DFT results

NbMo [No. 65] / WC / density of states N(E) averaged over approximately EF ± 0.2 eV 0.630 states/eV per atom / Fermi-surface average of vF 7.507 10⁵ m/s
MoBr6 [No. 162], at p = 1.5 GPa / rVV10 (remark: without LO-TO splitting) / top zone-centre optical mode 225 cm⁻¹
Ti2WAl3 [No. 10] / r²SCAN / density of states N(E) averaged over approximately EF ± 0.4 eV 0.580 states/eV per atom / Γ-point frequency of the computational cell's topmost phonon branch 363.1 cm⁻¹
HgBiOSe [No. 5] / PBEsol (remark: without LO-TO splitting) / top zone-centre optical mode 439 cm⁻¹
Sc6Sn2C [No. 225], lattice fixed to that of Sc6Sn2O / r²SCAN / average nearest-neighbor distance 2.418 Å / average distance from the C site to its 6 nearest neighbors 2.204 Å
A15 Mo3Ge [No. 223] / LDA (remark: doubtful: it includes the strain energy of another functional's geometry) / enthalpy of formation -0.20 eV/atom [expt.: formation enthalpy -21 kJ/mol]
Ti3Ru4Cu [Pmmm] / PBEsol / density of states N(E) averaged over approximately EF ± 0.2 eV 0.671 states/eV per atom / Voigt–Reuss–Hill shear modulus 94.08 GPa / E_Hill 248.9 GPa / Poisson's ratio (Hill) 0.323 / polycrystalline longitudinal elastic wave velocity vl 6.226 km s⁻¹ / aggregate shear-wave velocity VS 3.184 km s⁻¹
CaGaAsO [No. 186] / r²SCAN / V/N 18.9 A^3/atom